Simulation summary

binary-encounter-Bethe (BEB) theory on G0W0 levels//ωB97X-D3(BJ) run on gaseous GaI2, name: gallium diiodide (remark: not checked against measurements) finished: Maxwell-averaged electron ionisation rate coefficient ⟨σv⟩ at T_e = 2 eV = 9.1e-16 m³/s, Maxwell-averaged electron ionisation rate coefficient ⟨σv⟩ at T_e = 3 eV = 6.2e-15 m³/s, Maxwell-averaged electron ionisation rate coefficient ⟨σv⟩ at T_e = 5 eV = 3.3e-14 m³/s, Maxwell-averaged electron ionisation rate coefficient ⟨σv⟩ at T_e = 10 eV = 1.4e-13 m³/s
binary-encounter-Bethe (BEB) theory on G0W0 levels//ωB97X-D3(BJ) run on gaseous ZnMe(OEt), name: ethoxo(methyl)zinc (remark: not checked against measurements) finished: Maxwell-averaged electron ionisation rate coefficient ⟨σv⟩ at T_e = 2 eV = 2.9e-16 m³/s, Maxwell-averaged electron ionisation rate coefficient ⟨σv⟩ at T_e = 3 eV = 2.4e-15 m³/s, Maxwell-averaged electron ionisation rate coefficient ⟨σv⟩ at T_e = 5 eV = 1.6e-14 m³/s, Maxwell-averaged electron ionisation rate coefficient ⟨σv⟩ at T_e = 10 eV = 8.8e-14 m³/s
binary-encounter-Bethe (BEB) theory on G0W0 levels//ωB97X-D3(BJ) run on gaseous Al(OH), name: hydroxoaluminium (remark: not checked against measurements) finished: Maxwell-averaged electron ionisation rate coefficient ⟨σv⟩ at T_e = 2 eV = 4e-16 m³/s, Maxwell-averaged electron ionisation rate coefficient ⟨σv⟩ at T_e = 3 eV = 2.5e-15 m³/s, Maxwell-averaged electron ionisation rate coefficient ⟨σv⟩ at T_e = 5 eV = 1.3e-14 m³/s, Maxwell-averaged electron ionisation rate coefficient ⟨σv⟩ at T_e = 10 eV = 5.1e-14 m³/s
binary-encounter-Bethe (BEB) theory on G0W0 levels//ωB97X-D3(BJ) run on gaseous Mg(OH), name: hydroxomagnesium (remark: not checked against measurements) finished: Maxwell-averaged electron ionisation rate coefficient ⟨σv⟩ at T_e = 2 eV = 7e-16 m³/s, Maxwell-averaged electron ionisation rate coefficient ⟨σv⟩ at T_e = 3 eV = 3.6e-15 m³/s, Maxwell-averaged electron ionisation rate coefficient ⟨σv⟩ at T_e = 5 eV = 1.5e-14 m³/s, Maxwell-averaged electron ionisation rate coefficient ⟨σv⟩ at T_e = 10 eV = 5.5e-14 m³/s
binary-encounter-Bethe (BEB) theory on G0W0 levels//ωB97X-D3(BJ) run on gaseous Sn(allyl), name: (allyl)tin (remark: not checked against measurements) finished: Maxwell-averaged electron ionisation rate coefficient ⟨σv⟩ at T_e = 2 eV = 1.7e-15 m³/s, Maxwell-averaged electron ionisation rate coefficient ⟨σv⟩ at T_e = 3 eV = 8.1e-15 m³/s, Maxwell-averaged electron ionisation rate coefficient ⟨σv⟩ at T_e = 5 eV = 3.4e-14 m³/s, Maxwell-averaged electron ionisation rate coefficient ⟨σv⟩ at T_e = 10 eV = 1.3e-13 m³/s
binary-encounter-Bethe (BEB) theory on G0W0 levels//ωB97X-D3(BJ) run on gaseous NbBr2, name: niobium dibromide (remark: not checked against measurements) finished: Maxwell-averaged electron ionisation rate coefficient ⟨σv⟩ at T_e = 2 eV = 7.3e-16 m³/s, Maxwell-averaged electron ionisation rate coefficient ⟨σv⟩ at T_e = 3 eV = 5.1e-15 m³/s, Maxwell-averaged electron ionisation rate coefficient ⟨σv⟩ at T_e = 5 eV = 2.9e-14 m³/s, Maxwell-averaged electron ionisation rate coefficient ⟨σv⟩ at T_e = 10 eV = 1.2e-13 m³/s
binary-encounter-Bethe (BEB) theory on G0W0 levels//ωB97X-D3(BJ) run on gaseous dmae, name: 2-dimethylaminoethoxyl radical (remark: not checked against measurements) finished: Maxwell-averaged electron ionisation rate coefficient ⟨σv⟩ at T_e = 2 eV = 3.7e-16 m³/s, Maxwell-averaged electron ionisation rate coefficient ⟨σv⟩ at T_e = 3 eV = 2.9e-15 m³/s, Maxwell-averaged electron ionisation rate coefficient ⟨σv⟩ at T_e = 5 eV = 1.9e-14 m³/s, Maxwell-averaged electron ionisation rate coefficient ⟨σv⟩ at T_e = 10 eV = 1e-13 m³/s
binary-encounter-Bethe (BEB) theory on G0W0 levels//ωB97X-D3(BJ) run on gaseous GeOBr, name: bromooxogermanium (remark: not checked against measurements) finished: Maxwell-averaged electron ionisation rate coefficient ⟨σv⟩ at T_e = 2 eV = 2.2e-16 m³/s, Maxwell-averaged electron ionisation rate coefficient ⟨σv⟩ at T_e = 3 eV = 2e-15 m³/s, Maxwell-averaged electron ionisation rate coefficient ⟨σv⟩ at T_e = 5 eV = 1.3e-14 m³/s, Maxwell-averaged electron ionisation rate coefficient ⟨σv⟩ at T_e = 10 eV = 6.6e-14 m³/s
binary-encounter-Bethe (BEB) theory on G0W0 levels//ωB97X-D3(BJ) run on gaseous YF2, name: yttrium difluoride (remark: not checked against measurements) finished: Maxwell-averaged electron ionisation rate coefficient ⟨σv⟩ at T_e = 2 eV = 1.1e-15 m³/s, Maxwell-averaged electron ionisation rate coefficient ⟨σv⟩ at T_e = 3 eV = 4.4e-15 m³/s, Maxwell-averaged electron ionisation rate coefficient ⟨σv⟩ at T_e = 5 eV = 1.7e-14 m³/s, Maxwell-averaged electron ionisation rate coefficient ⟨σv⟩ at T_e = 10 eV = 6e-14 m³/s
binary-encounter-Bethe (BEB) theory on G0W0 levels//ωB97X-D3(BJ) run on gaseous SeMePh, name: methyl(phenyl)selenium (remark: not checked against measurements) finished: Maxwell-averaged electron ionisation rate coefficient ⟨σv⟩ at T_e = 2 eV = 1.1e-15 m³/s, Maxwell-averaged electron ionisation rate coefficient ⟨σv⟩ at T_e = 3 eV = 6.9e-15 m³/s, Maxwell-averaged electron ionisation rate coefficient ⟨σv⟩ at T_e = 5 eV = 3.7e-14 m³/s, Maxwell-averaged electron ionisation rate coefficient ⟨σv⟩ at T_e = 10 eV = 1.7e-13 m³/s
binary-encounter-Bethe (BEB) theory on G0W0 levels//ωB97X-D3(BJ) run on gaseous SiH3(iPr-amd), name: (N,N'-diisopropylacetamidinato)silane (remark: not checked against measurements) finished: Maxwell-averaged electron ionisation rate coefficient ⟨σv⟩ at T_e = 2 eV = 8e-16 m³/s, Maxwell-averaged electron ionisation rate coefficient ⟨σv⟩ at T_e = 3 eV = 6.3e-15 m³/s, Maxwell-averaged electron ionisation rate coefficient ⟨σv⟩ at T_e = 5 eV = 4.1e-14 m³/s, Maxwell-averaged electron ionisation rate coefficient ⟨σv⟩ at T_e = 10 eV = 2.2e-13 m³/s
binary-encounter-Bethe (BEB) theory on G0W0 levels//ωB97X-D3(BJ) run on gaseous CF4, name: carbon tetrafluoride (remark: not checked against measurements) finished: Maxwell-averaged electron ionisation rate coefficient ⟨σv⟩ at T_e = 2 eV = 5.9e-18 m³/s, Maxwell-averaged electron ionisation rate coefficient ⟨σv⟩ at T_e = 3 eV = 1.4e-16 m³/s, Maxwell-averaged electron ionisation rate coefficient ⟨σv⟩ at T_e = 5 eV = 2e-15 m³/s, Maxwell-averaged electron ionisation rate coefficient ⟨σv⟩ at T_e = 10 eV = 2e-14 m³/s
binary-encounter-Bethe (BEB) theory on G0W0 levels//ωB97X-D3(BJ) run on gaseous VI, name: vanadium monoiodide (remark: not checked against measurements) finished: Maxwell-averaged electron ionisation rate coefficient ⟨σv⟩ at T_e = 2 eV = 1.1e-15 m³/s, Maxwell-averaged electron ionisation rate coefficient ⟨σv⟩ at T_e = 3 eV = 6.3e-15 m³/s, Maxwell-averaged electron ionisation rate coefficient ⟨σv⟩ at T_e = 5 eV = 2.9e-14 m³/s, Maxwell-averaged electron ionisation rate coefficient ⟨σv⟩ at T_e = 10 eV = 1.1e-13 m³/s
binary-encounter-Bethe (BEB) theory on G0W0 levels//ωB97X-D3(BJ) run on gaseous Au(NH3), name: amminegold (remark: not checked against measurements) finished: Maxwell-averaged electron ionisation rate coefficient ⟨σv⟩ at T_e = 2 eV = 1.1e-15 m³/s, Maxwell-averaged electron ionisation rate coefficient ⟨σv⟩ at T_e = 3 eV = 5.9e-15 m³/s, Maxwell-averaged electron ionisation rate coefficient ⟨σv⟩ at T_e = 5 eV = 2.7e-14 m³/s, Maxwell-averaged electron ionisation rate coefficient ⟨σv⟩ at T_e = 10 eV = 1e-13 m³/s
binary-encounter-Bethe (BEB) theory on G0W0 levels//ωB97X-D3(BJ) run on gaseous GeCl2(CO), name: carbonyldichlorogermanium (remark: not checked against measurements) finished: Maxwell-averaged electron ionisation rate coefficient ⟨σv⟩ at T_e = 2 eV = 3.2e-16 m³/s, Maxwell-averaged electron ionisation rate coefficient ⟨σv⟩ at T_e = 3 eV = 2.8e-15 m³/s, Maxwell-averaged electron ionisation rate coefficient ⟨σv⟩ at T_e = 5 eV = 1.9e-14 m³/s, Maxwell-averaged electron ionisation rate coefficient ⟨σv⟩ at T_e = 10 eV = 9.8e-14 m³/s
binary-encounter-Bethe (BEB) theory on G0W0 levels//ωB97X-D3(BJ) run on gaseous ZnMeEt, name: ethyl(methyl)zinc (remark: not checked against measurements) finished: Maxwell-averaged electron ionisation rate coefficient ⟨σv⟩ at T_e = 2 eV = 3.3e-16 m³/s, Maxwell-averaged electron ionisation rate coefficient ⟨σv⟩ at T_e = 3 eV = 2.6e-15 m³/s, Maxwell-averaged electron ionisation rate coefficient ⟨σv⟩ at T_e = 5 eV = 1.7e-14 m³/s, Maxwell-averaged electron ionisation rate coefficient ⟨σv⟩ at T_e = 10 eV = 8.6e-14 m³/s